Relaxed structures from a DFT study of Zn on Ga's site next to interstitial H in GaP (F-43m)

They can include metastable forms and reference structures, such as a clean host or a free molecule. Learned potentials proposed many of the starting structures, and made any amorphous part.

A periodic cell (Ga127HP128Zn), relaxed in HSE06:
257
Lattice="-10.93 10.93 10.93 10.93 -10.93 10.93 10.93 10.93 -10.93" pbc="T T T"
Ga 10.93 8.212 -8.212
Ga 8.203 10.931 -8.194
P 12.303 6.858 -6.857
P 6.833 6.83 -6.829
P 9.565 9.564 -6.831
P 6.845 12.295 -6.817
Ga 5.465 5.463 -5.463
Ga 10.949 5.496 -5.496
Ga 8.199 8.197 -5.463
Ga 5.468 10.931 -5.459
P 6.833 4.101 -4.101
P 12.325 4.146 -4.146
P 4.098 6.831 -4.097
P 9.561 6.829 -4.101
P 6.831 9.564 -4.097
P 4.098 12.297 -4.098
Zn 10.575 3.087 -3.086
Ga 5.464 2.737 -2.737
Ga 16.396 2.731 -2.731
Ga 2.732 5.465 -2.731
Ga 8.166 5.496 -2.713
Ga 13.654 5.478 -2.743
Ga 5.45 8.212 -2.732
Ga 10.925 8.198 -2.737
Ga 8.197 10.93 -2.731
Ga 5.465 13.664 -2.732
Ga 2.73 16.393 -2.732
P 1.367 1.369 -1.368
P 6.825 1.368 -1.368
P 17.764 1.366 -1.366
P 4.099 4.1 -1.366
P 15.028 4.105 -1.372
P 1.365 6.832 -1.366
P 12.294 6.837 -1.368
P 6.805 6.858 -1.359
P 4.089 9.573 -1.364
P 9.562 9.564 -1.366
P 1.364 12.298 -1.365
P 6.831 12.297 -1.366
P 4.098 15.029 -1.366
P 1.366 17.762 -1.367
P 9.516 4.146 -1.337
P 12.496 1.167 -1.167
Ga 5.463 0.002 -0.001
Ga 16.412 -0.005 0.005
Ga 2.733 2.734 0
Ga 8.184 2.744 -0.008
Ga 0 5.464 -0.002
Ga 5.461 5.467 0.004
Ga 10.919 5.478 -0.008
Ga 2.73 8.199 0
Ga 8.196 8.201 0.004
Ga -0.001 10.931 0.001
Ga 5.464 10.932 0
Ga 2.732 13.664 0.001
Ga 0.002 16.395 0
Ga 10.899 -0.071 0.071
Ga 13.733 2.763 0.071
P 1.368 -1.357 1.357
P 6.831 -1.365 1.365
P 12.307 -1.403 1.403
P 17.77 -1.372 1.372
P -1.366 1.368 1.366
P 4.098 1.368 1.366
P 9.557 1.373 1.366
P 15.066 1.355 1.403
P 1.366 4.099 1.366
P 6.823 4.099 1.374
P 12.29 4.105 1.366
P 4.095 6.833 1.369
P 9.564 6.839 1.374
P 1.365 9.564 1.366
P 6.829 9.568 1.369
P -1.368 12.296 1.366
P 4.099 12.298 1.366
P 1.366 15.03 1.366
P -1.365 17.761 1.366
Ga 5.465 -2.731 2.732
Ga 16.398 -2.736 2.736
Ga 2.732 0.003 2.731
Ga 8.194 0.001 2.734
Ga 13.668 -0.005 2.75
Ga 0.001 2.734 2.733
Ga 5.46 2.735 2.736
Ga 10.932 2.731 2.734
Ga -2.731 5.467 2.733
Ga 2.731 5.465 2.733
Ga 8.196 5.466 2.731
Ga 13.661 5.468 2.734
Ga -0.002 8.194 2.728
Ga 5.464 8.198 2.733
Ga 10.928 8.203 2.736
Ga 2.731 10.932 2.731
Ga 8.197 10.932 2.733
Ga -0.005 13.667 2.732
Ga 5.468 13.664 2.728
Ga -2.731 16.393 2.733
Ga 2.736 16.397 2.729
Ga 10.926 -2.756 2.757
Ga 16.419 2.736 2.757
P 6.831 -4.098 4.098
P 12.298 -4.112 4.113
P 4.101 -1.362 4.097
P 9.562 -1.367 4.1
P 15.034 -1.372 4.107
P 1.366 1.367 4.099
P 6.83 1.368 4.099
P 12.297 1.366 4.102
P -1.366 4.1 4.1
P 4.095 4.099 4.102
P 9.564 4.099 4.097
P 15.029 4.1 4.1
P -4.1 6.831 4.098
P 1.365 6.831 4.098
P 6.831 6.832 4.099
P 12.294 6.832 4.099
P -1.366 9.556 4.091
P 4.097 9.565 4.098
P 9.564 9.568 4.102
P 1.364 12.298 4.093
P 6.831 12.298 4.098
P -1.369 15.031 4.101
P 4.106 15.029 4.091
Ga -2.764 13.643 5.434
Ga 5.463 -5.463 5.464
Ga 10.928 -5.473 5.474
Ga 2.736 -2.728 5.463
Ga 8.196 -2.732 5.467
Ga 13.662 -2.736 5.471
Ga 0.002 0 5.465
Ga 5.465 0.002 5.465
Ga 10.928 -0.002 5.467
Ga -2.724 2.735 5.474
Ga 2.73 2.733 5.467
Ga 8.198 2.732 5.464
Ga 13.664 2.734 5.467
Ga -5.465 5.467 5.467
Ga 0 5.467 5.466
Ga 5.465 5.464 5.464
Ga 10.93 5.464 5.464
Ga -2.734 8.199 5.464
Ga 2.732 8.196 5.462
Ga 8.199 8.197 5.464
Ga 13.661 8.197 5.465
Ga -0.011 10.938 5.452
Ga 5.466 10.931 5.462
Ga 2.724 13.673 5.452
P 6.829 -6.831 6.832
P 12.297 -6.835 6.835
P 4.106 -4.09 6.831
P 9.562 -4.099 6.832
P 1.366 -1.366 6.83
P 6.834 -1.362 6.831
P 12.295 -1.366 6.832
P -1.363 1.365 6.835
P 4.098 1.366 6.831
P 9.564 1.367 6.831
P -4.098 4.1 6.832
P 1.365 4.099 6.832
P 6.832 4.098 6.83
P 12.295 4.098 6.831
P -1.366 6.833 6.831
P 4.1 6.83 6.83
P 9.565 6.83 6.83
P 15.024 6.829 6.831
P -4.107 9.556 6.831
P 1.36 9.564 6.825
P 6.832 9.563 6.83
P -6.831 12.296 6.83
P -1.414 12.267 6.784
P 4.098 12.302 6.825
Ga 10.93 -8.198 8.199
Ga 8.196 -5.466 8.198
Ga 5.468 -2.727 8.196
Ga 10.928 -2.733 8.198
Ga 2.732 -0.001 8.197
Ga 8.199 0.002 8.198
Ga 13.657 0.005 8.198
Ga 0.001 2.733 8.198
Ga 5.465 2.732 8.196
Ga 10.931 2.732 8.198
Ga -2.732 5.467 8.198
Ga 2.734 5.464 8.196
Ga 8.206 5.456 8.196
Ga -5.47 8.194 8.196
Ga 0.002 8.196 8.199
Ga 5.489 8.173 8.194
Ga 10.931 8.197 8.196
Ga -8.197 10.931 8.197
Ga -2.746 10.938 8.186
Ga 2.804 10.858 8.168
Ga 8.199 10.928 8.196
H 0.757 12.907 8.947
P 9.563 -6.832 9.563
P 6.831 -4.097 9.562
P 4.098 -1.366 9.563
P 9.563 -1.365 9.564
P 1.364 1.365 9.562
P 6.831 1.367 9.563
P -1.366 4.099 9.563
P 4.098 4.098 9.563
P 9.568 4.095 9.565
P -4.1 6.831 9.562
P 1.366 6.829 9.564
P 6.845 6.817 9.566
P 4.136 9.526 9.575
P -6.832 9.564 9.563
P -1.373 9.564 9.557
P 9.564 9.564 9.563
Ga 10.93 -10.925 10.925
Ga 8.199 -8.196 10.932
Ga 5.466 -5.462 10.929
Ga 2.731 -2.731 10.929
Ga 8.197 -2.733 10.929
Ga -0.001 -0.001 10.929
Ga 5.463 0 10.928
Ga -2.731 2.733 10.928
Ga 2.727 2.732 10.925
Ga 8.197 2.731 10.93
Ga -5.465 5.465 10.929
Ga -0.002 5.464 10.932
Ga 5.468 5.46 10.93
Ga -8.198 8.199 10.928
Ga -2.736 8.196 10.929
Ga 2.738 8.18 10.935
Ga 8.203 8.194 10.93
P 6.832 -6.83 12.297
P 4.097 -4.098 12.295
P 9.563 -4.101 12.293
P 1.365 -1.366 12.296
P 6.829 -1.368 12.293
P -1.367 1.366 12.296
P 4.089 1.365 12.287
P -4.096 4.099 12.293
P 1.365 4.098 12.296
P 6.831 4.097 12.296
P -6.829 6.833 12.293
P -1.368 6.83 12.297
P 4.104 6.823 12.302
Ga 5.45 2.733 13.648
Ga 5.464 -2.733 13.662
Ga 2.73 0 13.661
Ga 8.195 -0.004 13.659
Ga -0.002 2.732 13.663
Ga -2.734 5.464 13.663
Ga 2.732 5.46 13.666
P 4.095 -1.368 15.027
P 1.365 1.367 15.029
P 6.804 1.36 15.002
P -1.368 4.098 15.03
P 4.098 4.097 15.029
Ga 0 0.002 16.397
Ga 5.461 -0.004 16.393
Ga -2.734 2.732 16.396
Ga 2.732 2.731 16.395
P 1.366 -1.366 17.761
P -1.367 1.367 17.762

A periodic cell (Ga127HP128Zn, charge -2), relaxed in HSE06:
257
Lattice="-10.93 10.93 10.93 10.93 -10.93 10.93 10.93 10.93 -10.93" pbc="T T T"
P 12.298 6.831 -6.83
P 9.562 9.563 -6.837
Ga 10.932 5.464 -5.465
Ga 8.197 8.197 -5.471
Ga 10.927 10.927 -5.47
P 6.833 4.102 -4.101
P 12.297 4.1 -4.099
P 17.75 4.1 -4.097
P 4.103 6.836 -4.101
P 9.564 6.834 -4.1
P 6.833 9.566 -4.101
P 4.1 12.296 -4.099
P 4.11 17.748 -4.095
Ga 16.403 2.726 -2.703
Ga 8.197 5.466 -2.736
Ga 13.656 5.473 -2.726
Ga 5.466 8.199 -2.736
Ga 10.926 8.202 -2.73
Ga 8.197 10.931 -2.731
Ga 5.467 13.661 -2.73
Ga 2.726 16.403 -2.718
P 6.828 1.367 -1.367
P 12.3 1.367 -1.367
P 4.097 4.098 -1.368
P 9.563 4.093 -1.373
P 15.017 4.111 -1.366
P 6.83 6.831 -1.368
P 12.291 6.839 -1.363
P 4.092 9.563 -1.374
P 9.561 9.567 -1.364
P 1.366 12.298 -1.367
P 6.832 12.297 -1.363
P 4.101 15.027 -1.366
P 17.739 1.376 -1.344
Ga 5.47 -0.004 0.008
Ga 10.934 0.001 -0.001
Ga 16.394 0.03 0.001
Ga 2.721 2.723 -0.012
Ga 8.195 2.731 -0.003
Ga 13.663 2.738 0.005
Ga 19.097 2.726 -0.008
Ga 5.46 5.462 -0.002
Ga 10.924 5.461 -0.005
Ga 16.39 5.466 0.005
Ga 2.729 8.193 -0.003
Ga 8.194 8.198 0.003
Ga 5.457 10.926 -0.005
Ga 2.736 13.662 0.004
Ga 0.01 16.399 0.002
Ga 2.723 19.116 -0.004
P 1.376 -1.366 1.373
P 6.838 -1.367 1.373
P 12.297 -1.366 1.367
P 4.097 1.367 1.365
P 9.564 1.366 1.364
P 15.012 1.368 1.382
P 1.364 4.097 1.363
P 6.831 4.097 1.363
P 12.293 4.103 1.368
P -1.368 6.836 1.371
P 4.096 6.831 1.364
P 9.56 6.818 1.355
P 1.362 9.564 1.361
P 6.814 9.562 1.354
P -1.366 12.297 1.368
P 4.1 12.297 1.368
P 1.368 15.024 1.372
P -1.367 17.752 1.374
Ga 5.468 -2.737 2.736
Ga 10.934 -2.733 2.732
Ga 2.736 -0.004 2.733
Ga 8.201 0.001 2.737
Ga 13.654 0.005 2.741
Ga 19.127 0.001 2.717
Ga -0.008 2.728 2.723
Ga 5.461 2.732 2.729
Ga 10.925 2.737 2.733
Ga 16.39 2.738 2.732
Ga -2.739 5.473 2.739
Ga 2.729 5.461 2.727
Ga 8.182 5.473 2.739
Ga 13.655 5.476 2.74
Ga -0.001 8.199 2.733
Ga 5.469 8.186 2.741
Ga 10.932 8.197 2.703
Ga -2.735 10.933 2.734
Ga 2.732 10.926 2.729
Ga 8.189 10.94 2.703
Ga 0.003 13.659 2.737
Ga 5.477 13.653 2.744
Ga -2.73 16.393 2.734
Ga 2.737 16.391 2.735
Ga 0.002 19.125 2.726
P 9.525 9.532 4
P 4.103 -1.366 4.103
P 9.565 -1.367 4.101
P 15.028 -1.366 4.097
P 1.363 1.365 4.095
P 6.832 1.368 4.099
P 12.288 1.37 4.107
P 17.761 1.367 4.095
P -1.367 4.1 4.098
P 4.093 4.094 4.097
P 9.561 4.101 4.094
P 15.026 4.103 4.102
P -4.102 6.839 4.104
P 1.365 6.831 4.097
P 6.832 6.831 4.11
P 12.293 6.841 4.101
P -1.366 9.566 4.101
P 4.092 9.564 4.088
P 1.37 12.295 4.102
P 6.838 12.294 4.105
P -1.366 15.025 4.102
P 4.102 15.027 4.101
Ga 5.465 -5.466 5.475
Ga 2.731 -2.731 5.466
Ga 8.199 -2.738 5.467
Ga 13.663 -2.733 5.461
Ga 5.467 0.001 5.467
Ga 10.924 0.003 5.47
Ga 16.396 0.001 5.461
Ga -2.731 2.729 5.462
Ga 2.728 2.729 5.462
Ga 8.195 2.741 5.466
Ga 13.662 2.737 5.469
Ga -5.46 5.46 5.471
Ga 0 5.464 5.463
Ga 5.462 5.469 5.455
Ga 10.925 5.467 5.47
Ga -2.735 8.202 5.469
Ga 2.739 8.195 5.463
Ga 8.216 8.247 5.493
Ga 0.005 10.927 5.468
Ga 5.476 10.904 5.475
Ga -2.734 13.66 5.465
Ga 2.742 13.657 5.473
Ga 10.59 10.614 5.807
H 9.65 9.561 6.75
P 12.316 -6.824 6.823
P 4.094 -4.094 6.833
P 9.564 -4.103 6.831
P 1.364 -1.364 6.831
P 6.833 -1.366 6.832
P 12.294 -1.367 6.829
P -1.366 1.364 6.831
P 4.097 1.366 6.831
P 9.56 1.37 6.835
P -4.092 4.093 6.832
P 1.362 4.095 6.831
P 6.825 4.1 6.831
P 12.3 4.101 6.834
P -1.365 6.834 6.831
P 4.091 6.822 6.832
P 9.567 6.816 6.828
P -4.101 9.567 6.833
P 1.372 9.563 6.833
P 6.821 9.576 6.836
P -1.366 12.294 6.831
P 4.108 12.299 6.832
Ga 8.196 -5.477 8.198
Ga 13.665 -5.465 8.187
Ga 5.466 -2.733 8.2
Ga 10.928 -2.738 8.195
Ga 2.731 0.003 8.2
Ga 8.194 0.003 8.201
Ga 13.658 0.001 8.194
Ga 0 2.73 8.199
Ga 5.463 2.737 8.197
Ga 10.929 2.741 8.2
Ga -2.729 5.466 8.198
Ga 2.731 5.463 8.195
Ga 8.203 5.47 8.192
Ga -5.468 8.198 8.201
Ga 0.006 8.197 8.198
Ga 5.476 8.214 8.165
Ga 10.902 8.248 8.178
Ga -8.167 10.941 8.207
Ga -2.734 10.931 8.198
Ga 2.748 10.931 8.198
Zn 8.186 10.951 8.21
Ga -5.469 13.665 8.189
Ga 0.003 13.659 8.195
P 9.562 -6.829 9.575
P 6.83 -4.1 9.564
P 12.295 -4.102 9.562
P 4.101 -1.364 9.562
P 9.563 -1.366 9.561
P 1.367 1.368 9.567
P 6.828 1.368 9.567
P -1.364 4.102 9.562
P 4.099 4.101 9.566
P 9.564 4.1 9.569
P -4.097 6.831 9.565
P 1.368 6.829 9.567
P 6.838 6.845 9.557
P 12.284 6.832 9.562
P -6.819 9.562 9.581
P -1.364 9.566 9.562
P 4.107 9.565 9.566
P 9.559 9.577 9.575
Ga 10.92 -5.466 10.93
Ga 2.731 -2.721 10.934
Ga 8.195 -2.733 10.929
Ga -0.001 0.002 10.94
Ga 5.457 0.007 10.938
Ga 10.927 0.001 10.927
Ga -2.724 2.735 10.934
Ga 2.736 2.737 10.939
Ga 8.198 2.737 10.931
Ga -5.463 5.462 10.934
Ga 0.008 5.459 10.938
Ga 5.477 5.479 10.918
Ga -2.729 8.199 10.928
Ga 2.742 8.204 10.924
Ga 8.23 8.214 10.919
Ga 10.92 10.904 10.92
P 9.562 -9.561 12.287
P 6.83 -6.819 12.308
P 4.096 -4.093 12.298
P 1.38 -1.354 12.296
P 6.833 -1.364 12.294
P -1.357 1.383 12.295
P 4.089 1.362 12.306
P -4.097 4.098 12.298
P 1.362 4.089 12.307
P 6.829 4.101 12.295
P -6.829 6.831 12.298
P -1.364 6.836 12.291
P 4.101 6.832 12.294
P 6.829 9.565 12.288
Ga 5.461 -2.722 13.663
Ga 2.683 0.053 13.712
Ga 0.047 2.686 13.715
Ga 5.456 2.737 13.659
Ga -2.722 5.465 13.66
Ga 2.737 5.458 13.658
Ga 5.47 8.204 13.653
P 4.099 -1.354 15.015
P 6.828 1.368 15.028
P -1.358 4.106 15.009
P 4.088 4.089 15.033
P -4.097 6.828 15.03
P 1.369 6.83 15.026
P 6.828 6.829 15.027
P 1.268 1.268 15.127
Ga 2.68 2.686 16.348
Ga 2.762 -2.733 16.391
Ga 5.455 0.002 16.396
Ga -2.712 2.749 16.396
Ga 0.002 5.455 16.393
Ga 5.457 5.459 16.387
P 1.467 -1.399 17.8
P 4.1 1.383 17.752
P -1.416 1.455 17.812
Ga -0.001 2.75 19.107
P 1.359 1.364 20.487

A periodic cell (Ga127HP128Zn), relaxed in DD-r2SCAN (10.7% exact exchange):
257
Lattice="-10.888 10.888 10.888 10.888 -10.888 10.888 10.888 10.888 -10.888" pbc="T T T"
Ga 10.888 8.18 -8.18
Ga 8.171 10.889 -8.163
P 6.806 6.804 -6.803
P 12.255 6.83 -6.83
P 9.528 9.528 -6.805
P 6.818 12.247 -6.792
Ga 10.906 5.473 -5.473
Ga 5.444 5.442 -5.442
Ga 8.167 8.166 -5.442
Ga 5.447 10.889 -5.439
P 6.806 4.085 -4.085
P 12.275 4.126 -4.126
P 17.691 4.083 -4.083
P 4.082 6.805 -4.081
P 9.524 6.803 -4.085
P 6.805 9.528 -4.081
P 4.082 12.25 -4.082
Zn 10.541 3.068 -3.068
Ga 5.443 2.726 -2.726
Ga 16.333 2.72 -2.72
Ga 2.721 5.444 -2.72
Ga 8.137 5.473 -2.703
Ga 13.601 5.456 -2.733
Ga 5.43 8.18 -2.722
Ga 10.883 8.166 -2.726
Ga 8.165 10.888 -2.72
Ga 5.444 13.611 -2.721
H 11.631 1.978 -1.978
P 1.361 1.363 -1.363
P 6.799 1.363 -1.363
P 17.695 1.361 -1.361
P 4.082 4.084 -1.36
P 14.97 4.089 -1.367
P 1.36 6.805 -1.361
P 6.779 6.83 -1.355
P 12.247 6.811 -1.363
P 4.074 9.536 -1.36
P 9.525 9.527 -1.36
P 6.804 12.25 -1.361
P 1.358 12.251 -1.36
P 4.082 14.971 -1.361
P 1.36 17.693 -1.362
P 9.483 4.126 -1.335
P 12.442 1.167 -1.167
Ga 5.442 0.002 -0.002
Ga 16.348 -0.005 0.005
Ga 2.722 2.723 -0.001
Ga 8.153 2.733 -0.008
Ga 5.44 5.446 0.004
Ga 10.877 5.456 -0.008
Ga 2.719 8.167 0
Ga 8.164 8.17 0.004
Ga -0.002 10.889 0.001
Ga 5.442 10.89 0
Ga 10.886 10.887 0
Ga 2.721 13.611 0.001
Ga 0.001 16.332 0
Ga 10.857 -0.069 0.069
Ga 13.678 2.752 0.069
P 1.362 -1.352 1.352
P 6.804 -1.359 1.36
P 12.258 -1.397 1.397
P 17.7 -1.366 1.366
P -1.361 1.362 1.361
P 4.082 1.362 1.361
P 9.52 1.367 1.361
P 15.006 1.351 1.397
P 1.36 4.083 1.361
P 6.797 4.083 1.368
P 12.242 4.089 1.361
P 4.079 6.807 1.363
P 9.526 6.812 1.368
P 1.359 9.527 1.361
P 6.802 9.531 1.363
P -1.363 12.249 1.361
P 4.082 12.25 1.361
P 1.361 14.972 1.361
P -1.36 17.693 1.361
Ga 5.444 -2.721 2.721
Ga 10.884 -2.745 2.746
Ga 16.335 -2.725 2.726
Ga 2.722 0.002 2.721
Ga 8.162 0.001 2.723
Ga 13.614 -0.005 2.739
Ga 0 2.723 2.722
Ga 5.439 2.724 2.725
Ga 10.889 2.72 2.724
Ga 16.355 2.726 2.746
Ga -2.721 5.446 2.722
Ga 2.72 5.444 2.723
Ga 8.164 5.445 2.721
Ga 13.609 5.447 2.723
Ga -0.003 8.163 2.717
Ga 5.443 8.167 2.722
Ga 10.886 8.171 2.725
Ga 2.72 10.89 2.72
Ga 8.165 10.889 2.723
Ga -0.005 13.614 2.722
Ga 5.447 13.612 2.717
Ga -2.721 16.33 2.723
Ga 2.725 16.334 2.719
P 6.805 -4.082 4.083
P 12.25 -4.096 4.096
P 4.084 -1.357 4.081
P 9.525 -1.362 4.084
P 14.976 -1.366 4.091
P 1.36 1.362 4.083
P 6.803 1.363 4.083
P 12.249 1.361 4.086
P -1.361 4.084 4.084
P 4.079 4.083 4.086
P 9.526 4.083 4.081
P 14.971 4.084 4.084
P -4.084 6.805 4.083
P 1.359 6.805 4.082
P 6.804 6.806 4.083
P 12.247 6.806 4.083
P -1.362 9.52 4.076
P 4.081 9.529 4.083
P 9.526 9.531 4.086
P 1.359 12.251 4.078
P 6.805 12.251 4.082
P -1.364 14.973 4.085
P 4.09 14.971 4.076
Ga 5.442 -5.443 5.443
Ga 2.725 -2.719 5.442
Ga 8.164 -2.722 5.445
Ga 13.609 -2.725 5.449
Ga 0.001 0 5.444
Ga 5.444 0.001 5.444
Ga 10.886 -0.001 5.446
Ga 2.72 2.722 5.445
Ga 8.166 2.722 5.443
Ga 13.611 2.724 5.446
Ga -5.445 5.446 5.445
Ga 0 5.445 5.445
Ga 5.443 5.443 5.442
Ga 10.888 5.444 5.443
Ga -2.724 8.168 5.443
Ga 2.72 8.165 5.441
Ga 8.167 8.166 5.442
Ga 13.608 8.166 5.444
Ga -0.012 10.897 5.432
Ga 5.444 10.889 5.441
Ga -2.751 13.592 5.415
Ga 2.713 13.621 5.432
Ga 10.885 -5.452 5.452
Ga -2.714 2.724 5.452
P 12.249 -6.809 6.809
P 4.09 -4.076 6.805
P 9.525 -4.084 6.806
P 1.361 -1.361 6.804
P 6.807 -1.357 6.805
P 12.247 -1.361 6.806
P -1.358 1.36 6.809
P 4.082 1.361 6.805
P 9.527 1.362 6.805
P -4.083 4.084 6.806
P 1.359 4.084 6.806
P 6.805 4.082 6.804
P 12.247 4.083 6.805
P -1.362 6.807 6.805
P 4.083 6.804 6.804
P 9.527 6.804 6.804
P 14.967 6.803 6.805
P -4.091 9.52 6.805
P 1.354 9.528 6.799
P 6.805 9.526 6.804
P -6.806 12.249 6.804
P -1.405 12.223 6.762
P 4.082 12.255 6.799
Ga 2.79 10.819 8.136
Ga 10.887 -8.167 8.167
Ga 8.164 -5.445 8.166
Ga 5.446 -2.717 8.164
Ga 10.886 -2.722 8.167
Ga 2.721 -0.001 8.165
Ga 8.167 0.002 8.166
Ga 13.604 0.005 8.166
Ga 0 2.722 8.167
Ga 5.444 2.721 8.165
Ga 10.888 2.721 8.166
Ga -2.722 5.445 8.166
Ga 2.723 5.443 8.165
Ga 8.173 5.436 8.164
Ga 13.608 5.443 8.166
Ga 5.467 8.143 8.162
Ga -5.449 8.163 8.164
Ga 0.001 8.165 8.168
Ga 10.888 8.166 8.165
Ga -8.166 10.889 8.165
Ga -2.735 10.897 8.155
Ga 8.167 10.887 8.165
P 9.526 -6.806 9.526
P 6.805 -4.082 9.526
P 4.082 -1.361 9.526
P 9.526 -1.36 9.527
P 1.358 1.36 9.525
P 6.804 1.361 9.526
P -1.361 4.084 9.526
P 4.082 4.082 9.526
P 9.53 4.079 9.528
P -4.085 6.805 9.526
P 1.361 6.802 9.528
P 6.817 6.792 9.529
P -6.806 9.527 9.526
P -1.368 9.527 9.521
P 4.118 9.491 9.537
P 9.527 9.527 9.526
Ga 10.888 -10.883 10.883
Ga 8.167 -8.165 10.89
Ga 5.444 -5.441 10.887
Ga 10.887 -5.445 10.886
Ga 2.72 -2.72 10.886
Ga 8.165 -2.723 10.887
Ga 5.442 0 10.886
Ga -2.721 2.722 10.886
Ga 2.716 2.722 10.883
Ga 8.165 2.72 10.888
Ga -5.444 5.444 10.887
Ga -0.002 5.443 10.89
Ga 5.447 5.439 10.888
Ga 2.726 8.15 10.893
Ga -8.166 8.167 10.886
Ga -2.726 8.165 10.887
Ga 8.171 8.163 10.888
P 6.805 -6.804 12.25
P 4.081 -4.082 12.248
P 9.526 -4.085 12.245
P 1.359 -1.361 12.249
P 6.802 -1.363 12.246
P -1.362 1.361 12.249
P 4.074 1.36 12.24
P -4.081 4.083 12.245
P 1.359 4.082 12.249
P 6.805 4.081 12.249
P -6.804 6.807 12.246
P -1.363 6.804 12.25
P 4.088 6.797 12.254
Ga 5.443 -2.722 13.609
Ga 2.719 0 13.609
Ga 8.164 -0.003 13.607
Ga -0.002 2.721 13.61
Ga 5.43 2.722 13.596
Ga -2.724 5.443 13.61
Ga 2.721 5.439 13.613
P 6.78 1.355 14.946
P 4.079 -1.363 14.969
P 1.36 1.361 14.971
P -1.363 4.082 14.972
P 4.082 4.081 14.971
Ga -0.001 0.002 16.334
Ga 5.44 -0.003 16.33
Ga -2.724 2.722 16.333
Ga 2.721 2.72 16.332
P 1.36 -1.36 17.693
P -1.362 1.362 17.694
